Calculated properties

* HfSi$_3$ (space group No. 51): r2SCAN E$_{form}$ -0.37 eV atom⁻¹
* Mn$_7$C (space group No. 63): r2SCAN E$_{form}$ -0.02 eV atom⁻¹
* ScTi$_3$O$_6$ (space group No. 1): r2SCAN+U E$_{form}$ -3.33 eV atom⁻¹
* TaFeAl$_2$ (space group No. 12): r2SCAN E$_{form}$ -0.27 eV atom⁻¹
* Mn$_7$Ga$_3$Al$_2$ (space group No. 123): r2SCAN E$_{form}$ -0.23 eV atom⁻¹
* L10 NiCu (space group No. 123): r2SCAN E$_{form}$ 0.08 eV atom⁻¹
* Pb$_2$TiO$_6$ (space group No. 29), treated as non-magnetic: r2SCAN+rVV10 E$_{form}$ -1.79 eV atom⁻¹
* La$_8$Ti$_5$ReO$_{24}$ (space group No. 148): r2SCAN+U E$_{form}$ -3.53 eV atom⁻¹
* LuFe$_2$SiC (space group No. 63): r2SCAN E$_{form}$ -0.45 eV atom⁻¹
* Y$_2$TaS$_5$ (space group No. 166): r2SCAN+rVV10 E$_{form}$ -1.74 eV atom⁻¹
* CoNi$_4$Cu (space group No. 47): r2SCAN E$_{form}$ 0.04 eV atom⁻¹
* BaLa$_5$Ir$_3$ (space group No. 62): r2SCAN E$_{form}$ -0.64 eV atom⁻¹